Calculated properties

At the DFT-r2SCAN level, C15 ZrV2 (Fd-3m) shows a DOS(E_F) of 1.42 per eV per atom.
At the r2SCAN+rVV10 level, NiHfTe₂ (Cmce, No. 64) shows a DOS(E_F) of 0.17 per eV per atom.
At the DFT-r2SCAN level, NbVB (I4/mmm, No. 139) shows a DOS(E_F) of 0.44 per eV per atom.
At the DFT-r2SCAN level, TiMn6Si6 (P6/mmm) shows a DOS(E_F) of 0.30 per eV per atom.
According to DFT-r2SCAN, Pt5Cu4Al (P4/mmm) has a DOS(E_F) of 0.46 per eV per atom.
At the DFT-r2SCAN level, CaCu₂Si₂ (P4/nmm, No. 129) shows a DOS(E_F) of 0.33 per eV per atom.
According to DFT-r2SCAN, Ba₃Cu₂O₆ (I4/mmm, No. 139) has a DOS(E_F) of 0.17 per eV per atom.
At the DFT-r2SCAN level, Ca₆Pd₂Au (Immm, No. 71) shows a DOS(E_F) of 0.59 per eV per atom.
At the DFT-r2SCAN level, HfTi₄Cu (P4/mmm, No. 123) shows a DOS(E_F) of 0.95 per eV per atom.
According to DFT-r2SCAN, TlCrSeO₆ (P312, No. 149) has a DOS(E_F) of 0.034 per eV per atom.
According to DFT-r2SCAN, IrPdSi₂ (Pmc2₁, No. 26) has a DOS(E_F) of 0.20 per eV per atom.
At the DFT-r2SCAN level, ZrRh₃Ge₂ (P6₃/mmc, No. 194) shows a DOS(E_F) of 0.29 per eV per atom.
According to DFT-r2SCAN, SrRh₂Si₂ (Fddd, No. 70) has a DOS(E_F) of 0.33 per eV per atom.
According to DFT-r2SCAN, MnPdCu₂ (P4/mmm, No. 123) has a DOS(E_F) of 0.22 per eV per atom.
According to DFT-r2SCAN, CaMg₂Cu₉ (P6₃/mmc, No. 194) has a DOS(E_F) of 0.32 per eV per atom.
At the DFT-r2SCAN level, Sr₂Ag (C2/m, No. 12) shows a DOS(E_F) of 0.79 per eV per atom.
At the r2SCAN+rVV10 level, Ca₄RhCuZn₂ (P-6m2, No. 187) shows a DOS(E_F) of 0.62 per eV per atom.
At the DFT-r2SCAN level, Gd₃Tl₅ (Cmcm, No. 63) shows a DOS(E_F) of 0.53 per eV per atom.
At the DFT-r2SCAN level, PuPt2Si2 (P4/nmm) shows a DOS(E_F) of 0.80 per eV per atom.
At the DFT-r2SCAN level, Fe₃Co (Cmme, No. 67) shows a DOS(E_F) of 0.60 per eV per atom.
At the DFT-r2SCAN level, HfTiFeCo (F-43m) shows a DOS(E_F) of 0.38 per eV per atom.
According to DFT-r2SCAN, Nb₂(PO₄)₃ (C2/c, No. 15) has a DOS(E_F) of 0.16 per eV per atom.
At the DFT-r2SCAN level, CrPd14Ge (P4/mmm) shows a DOS(E_F) of 1.25 per eV per atom.
At the DFT-r2SCAN level, NiAl₄ (C2/c, No. 15) shows a DOS(E_F) of 0.32 per eV per atom.